DFT results

## beta-Si3N4 in P63/m, C on N's site next to Ge on Si's site, charge -1, on the N site with 3 Si at 1.73 to 1.74 Å, atom: Si with 1 C at 1.73 Å and 3 N at 1.75 to 1.76 Å, 1.7 Å from the defect
PBEsol ΔSCF on r2SCAN geometries results
remark: such values missed their lab check; the frozen core may make Si's shifts 10 to 20% too large
Si 2p core-level shift (CLS) referenced to the ideal bulk crystal: -1.46 eV

## reaction Mo(N(CH3)2)4(g) + 4 H2O2(g) → Mo(s) + 8 CO(g) + 16 H2(g) + 2 N2(g)
RPBE//rev-vdW-DF2 results
remark: this method missed its lab check, putting depositions too far uphill
electronic contribution to the reaction energy: 0.07 eV
ΔrG at 200 °C, pi = 1 bar for every gas: -16.89 eV
ΔrG at 300 °C, pi = 1 bar for every gas: -19.66 eV
ΔrG at 400 °C, pi = 1 bar for every gas: -22.45 eV

## HBr adsorbed on Ge(100)-(2×1), with one H on each dimer atom, coverage 0.78 per nm², intact
r2SCAN+rVV10 results
E_def,surf: 0.01 eV
adsorbate strain energy (distortion/interaction analysis): 0.00 eV
adsorbate-slab interaction energy, excluding deformation energies: -0.22 eV
nonlocal dispersion component of E_ads: -0.14 eV
zero-point vibrational energy difference upon adsorption: 0.02 eV
highest harmonic vibrational frequency of the adsorbate: 2411 cm⁻¹

## InGaZnO4 (amorphous, quench rate = 3 K/ps), O atom (bonded to 3 In and 1 Zn; 3.43 Å from the defect) at an O vacancy (charge +2; the missing O was bonded to 1 In and 2 Ga; nearest metals Ga at 2.2 Å, In at 2.5 Å, Ga at 2.7 Å, Ga at 3.2 Å and In at 3.7 Å)
LAK on r2SCAN geometries results
remark: such values missed their lab check; a learned potential made the glass; includes a lasting rearrangement of the glass; the sign means little, as η is near 1
oxygen-17 quadrupolar coupling C_Q: -2.44 MHz

## amorphous SiO2 with 4.1 OH per nm², tetrakis(dimethylamido)titanium adsorbed on a full inhibitor layer of acetic acid (bound by AcOH + OH* → C2H3O2* + H2O; 3.4 per nm²), 1.45 nm² cell
transition-state theory on HSE06-D3(BJ)//r2SCAN+rVV10 results
remark: not checked against measurements; one patch of a glass that a learned potential made; the slab has a lower form; with estimated vibrations
Ea(molecular desorption, 250 °C) in the Arrhenius rate law: 0.64 eV
log10 k_des (k_des in s⁻¹) for desorption of the intact molecule at 150 °C: 11.2
log10 k_des (k_des in s⁻¹) for desorption of the intact molecule at 250 °C: 12.7

## Si(111):H, one H on each top Si atom, after substituting Br for 7.8 H per nm², surface unit cell of 1.15 nm²
HSE06//r2SCAN+rVV10 results
remark: r2SCAN+rVV10 missed its lab check on level shifts
vacuum-level shift ΔE_vac from the unmodified surface, with the slab-interior potential as reference: 0.85 eV

## wurtzite AlN in P63mc, P on N's site, charge +3, spin 1/2, about C1 symmetry, nucleus: Al with 4 N at 1.87 to 1.91 Å, 4.97 Å from the atom with the most spin
DD-PBE0 on HSE06 geometries results
remark: a lower, rearranged state exists; the isotropic part lacks core polarization
a_iso(²⁷Al): 7.97 MHz
²⁷Al dipolar hyperfine coupling b (A∥ = a_iso + 2b): 1.93 MHz

## GaP in No. 216, Ge solute atom at an P lattice site, coherent TB on (111),, rotational twin, -1 charge state, energy zero at its bulk site on the lower-energy side of the polar interface
HSE06 on r2SCAN geometries (VASP) results
remark: not checked against measurements; uncertain by about 0.005 eV from the potential step across the fault
segregation energy in a hexagonally stacked layer 1.2 Å from the fault centre towards the cation face: 0.001 eV
relative energy of the site in a cubic-stacked layer 2.0 Å from the fault centre towards the anion-terminated face: 0.003 eV
site energy at 4.3 Å from the fault center toward the cation face (cubic stacking): 0.000 eV

## gas-phase ion-pair formation e⁻ + AuMe2(PMe3) → AuMe2⁻ + PMe3⁺ + e⁻
B2GP-PLYP-D3(BJ)//ωB97X-D3(BJ) results
remark: not checked against measurements
thermodynamic threshold energy at 0 K: 6.25 eV

## CuAl(201) slab in No. 12, outer planes as cut: AlCu/Al/Al/Al2Cu at depths of 0.0/0.1/0.8/1.6 Å, axes: 12.1 × 4.1 × 6.9 Å
RPBE//rev-vdW-DF2 results
remark: not checked against measurements
work function φ: 4.43 eV

## amorphous TiO2 with 4.1 OH per nm², reaction O-H* + Ru(tmm)(CO)3 → O-Ru(CO)3(tmm·H)* (Ru(tmm)(CO)3 = tricarbonyl(trimethylenemethane)ruthenium) at a full inhibitor layer of ethanol (bound by EtOH + OH* → C2H5O* + H2O; 4.1 per nm²), less one molecule per cell,, 1.46 nm² cell
HSE06-D3(BJ)//r2SCAN+rVV10 results
remark: not checked against measurements; one patch of a glass that a learned potential made
apparent barrier (transition state vs. separated reactants): 0.90 eV
ΔE‡ (from the adsorbed state): 1.65 eV
shift of the transition-state energy by the inhibitor, inhibited less uninhibited surface, each at its best site: 0.68 eV
E(adsorbed products) − E(separated reactants): -0.41 eV

## the reaction Si2H6* + Cl* → SiH3SiH2* + HCl* on Si-terminated ZrSi2(021) (axes c < a < b)
r2SCAN+rVV10//rev-vdW-DF2 results
remark: the same calculation in rev-vdW-DF2 missed its lab check; a pose with a barely broken bond is lower
transition-state energy relative to the separately adsorbed reactants: 1.61 eV

## rutile GeO2 in P42/mnm, As on Ge's site next to interstitial H, in its lowest form at each charge
HSE06 results
remark: the pair may not be bound; not checked against measurements
formation energy relative to the unstrained crystal at -1.5% hydrostatic volume strain, charge +2, Fermi energy at the valence band edge: 74 meV
formation energy relative to the unstrained crystal at +1.5% hydrostatic volume strain, charge +2, Fermi energy at the valence band edge: -79 meV
E_form(ε_biax = -2%) − E_form(ε_biax = 0), (001) plane, q = +2, EF = EV: 145 meV
E_form(ε_biax = +2%) − E_form(ε_biax = 0), (001) plane, q = +2, EF = EV: -248 meV
strain-induced shift in formation energy for the lowest-energy defect orientation, uniaxial stress along [100], -1% strain, q = +2, EF = E_VBM: -27 meV
strain-induced shift in formation energy for the lowest-energy defect orientation, uniaxial stress along [100], +1% strain, q = +2, EF = E_VBM: -78 meV

## Ti adatom on a freestanding 2H-MoTe2 monolayer
r2SCAN+rVV10 results
stable charge state at midgap Fermi level: 1 e

## atomistic model 2 of the all-amorphous HfO2-on-SiO2 stack, O atom (bonded to 4 Hf at 2.02 to 2.50 Å; 4.2 Å into the amorphous HfO2 from the interface) in a stack
PBEsol ΔSCF on HSE06 geometries results
remark: atoms' shifts narrowly missed their lab check; one small model of the interface
ΔBE(O 1s) vs. the amorphous HfO2 interior mean: 0.37 eV
O 1s binding-energy shift in the initial-state approximation, referenced to the mean line inside the amorphous HfO2 layer: 0.44 eV
final-state (relaxation) component of the O 1s chemical shift referenced to the mean peak position inside the amorphous HfO2: -0.07 eV

## β-ZrF4(-111), reaction Zr(CO)2* + 4 F* → Zr vacancy + ZrF4(CO)2(g) at a top Zr atom (originally bonded to 6 F), 1.80 nm² cell
rev-vdW-DF2//r2SCAN+rVV10 results
remark: not checked against measurements; a state may be metastable
etch product desorption energy: 1.72 eV

## BaNi2Ge2 in No. 139, r2SCAN-relaxed structure
PBEsol + Boltzmann transport with a constant mean free path results
remark: the same calculation in r2SCAN missed its lab check; so anisotropic that a polycrystal's value can lie far from the mean
ordinary Hall coefficient for B ∥ a and ωcτ ≪ 1 at 295 K (RH < 0 for electrons): 0.572 ×10⁻¹⁰ m³/C
295 K low-field ordinary Hall coefficient (B along c, electrons negative, holes positive): -0.161 ×10⁻¹⁰ m³/C
orientation-averaged normal Hall coefficient at 295 K (low field, negative for n-type conduction): 0.328 ×10⁻¹⁰ m³/C

## cyclo[C(CH2CH3)CH2CH2CHCHCH]* → cyclo[C(CH2CH3)CH2CHCHCHCH]* + H* on Ru(10-15)
rev-vdW-DF2 results
TS C···H distance (bond cleavage): 1.44 Å
transition-state imaginary-mode wavenumber with immobile slab atoms, sign dropped: 626 cm⁻¹
q_ads(TS), net Bader charge: -0.27 e
zero-point energy correction to the forward activation energy: -0.14 eV

## polar o-ZrO2 with 6.25% of the cations replaced by La and 1.56% of the O sites left vacant as compensation, film orientation (001), +2% biaxial strain, Zr30La2O63 simulation cell, one quasi-random structure
r2SCAN+rVV10 results
remark: not checked against measurements
cell parameter a: 5.406 Å
b-axis length: 5.188 Å
lattice parameter c: 5.070 Å

## electron-induced loss of a singly charged bromine cation from gas-phase RhCl2Br leaving neutral RhCl2 and 2 free electrons
ωB97M-V//ωB97X-D3(BJ) results
remark: not checked against measurements; a ground state's spin is unsure
thermodynamic threshold energy at 0 K: 13.13 eV

## unsaturated bond on a Ge atom bonded to three other Ge atoms, close to the interface of SiO2 on Ge(001), 1.1 Å into the Ge from interface 2, total charge 0, reaction: Ge• + H2 → Ge-H + H
LC-ωPBE + transition-state theory with a kT/h prefactor results
remark: one path at one site in one model; not checked against measurements
order of magnitude, log10(k/s⁻¹), of the forward rate with zero-point vibrational energy correction at 125 °C: -2.1
order of magnitude, log10(k/s⁻¹), of the forward rate with zero-point vibrational energy correction at 400 °C: 4.3

## cyclo[CH(SiCl2)CHCHCHCH]* → cyclo[CH(SiCl)CHCHCHCH]* + Cl* on the Sc/Si-terminated ScSi(010) surface (axes c < a < b)
optB88-vdW//rev-vdW-DF2 results
remark: not checked against measurements; the program warned about an electronic state
reaction energy at infinite separation of the adsorbed species: 0.22 eV

## Cu at an Ru site in a-Ru72B28, mean of the per-site values
PBEsol on r2SCAN geometries results
remark: not checked against measurements; a learned potential made the glass
E_sub (vs. bulk Cu and bulk Ru): 0.23 eV

## a-Al2O3 (7.2 OH/nm²), reaction O-H* + Hf(NMe2)4 → O-Hf(NMe2)3* + HNMe2 (Hf(NMe2)4 = tetrakis(dimethylamido)hafnium) at a full inhibitor layer of bis(dimethylamino)dimethylsilane (bound by SiMe2(NMe2)2 + H* → SiC4H12N* + C2H7N; 1.8 per nm²), less one molecule per cell,, 1.11 nm² surface unit cell
r2SCAN+rVV10 results
remark: not checked against measurements; one patch of a glass that a learned potential made; other bonds change too; the slab has a lower form
E(adsorbed products) − E(separated reactants): -3.27 eV
ΔE_rxn (separated reactants → separated products): -1.60 eV

## RuCp2 adsorbed on hydroxylated monoclinic HfO2(-111), with 2.3 terminal OH and 2.3 bridging OH per nm², molecular adsorption, coverage 0.76 nm⁻²
rev-vdW-DF2//r2SCAN+rVV10 results
remark: not checked against measurements
binding energy to the surface (negative if bound): -0.60 eV

## polar orthorhombic ZrO2, substitutional cerium on the zirconium site
r2SCAN results
unpaired electron count at charge +2: 0.0
unpaired electron count at charge 0: 0.0
unpaired electron count at charge -1: 1
Ce site-projected magnetic moment inside the PAW augmentation sphere, defect charge -1: 0.89 μ_B

## reactant complex of the gas-phase protolysis MoOCl4 + CH3CH(CH3)OH → MoO(CH3CH(CH3)O)Cl3 + HCl, in the singlet electronic state
r2SCAN-D4//ωB97X-D3(BJ) results
remark: not checked against measurements
enthalpy at 298 K with respect to the infinitely separated reactants: -68.4 kJ/mol

## CoSi2, [11-2]-oriented open step edge on the (111) face, fluorite structure, unreconstructed, terrace ending in a whole Si-Co-Si layer, one layer high, from the vicinal (375) surface with terraces 9.4 Å wide, second lowest-energy edge termination in PBEsol at midway chemical potentials, whose least coordinated atom is Si with 5 neighbours, stoichiometric, mean over the Co atoms with 7 neighbours within 2.76 Å
PBEsol results
outward displacement from the bulk position normal to the vicinal surface: 0.04 Å
mean signed deviation of bond lengths from their bulk values: -0.3 %
centre of the occupied d band (εd − EF): -2.19 eV

## P on Se's site in free-standing monolayer GeSe (puckered)
r2SCAN+rVV10 with spin–orbit coupling results
remark: depends on the cell's size; such values missed their lab check
(+/0) thermodynamic transition level above the valence band edge: -0.11 eV
donor ionization energy (+/0): 1.68 eV
vacuum-aligned ε(+1/0): -5.08 eV

## Al(CH3)I* → Al(CH3)* + I* on the Al-terminated Al3Ta(110) surface
r2SCAN+rVV10//rev-vdW-DF2 results
remark: this method puts whole depositions too far uphill
reaction energy at infinite separation of the adsorbed species: 0.38 eV

## amorphous mixed oxide of indium, gallium and zinc in the atomic proportions 10:1:1, O atom (bonded to 3 In and 1 Zn; 2.83 Å from the defect) at an O vacancy holding one H (charge +1; as H on metal; the missing O was bonded to 4 In; nearest metals In at 2.1 Å, In at 2.2 Å, In at 2.3 Å, In at 2.6 Å and In at 3.5 Å)
LAK on r2SCAN geometries results
remark: such values missed their lab check; a learned potential made the glass
oxygen-17 quadrupolar coupling C_Q: -2.57 MHz

## In-Zn-O in the amorphous phase (In:Zn at. ratio 1:1), metal atom (of those within 4 Å) whose 1s level changes most at interstitial H (charge +1)
HSE06 ΔSCF on r2SCAN geometries results
remark: not checked against measurements; a learned potential made the glass; some sites aren't minima in HSE06; some sites include a lasting rearrangement of the glass
Zn 2p binding energy shift scatter (1σ, 7 sites where the selected atom is Zn): 0.31 eV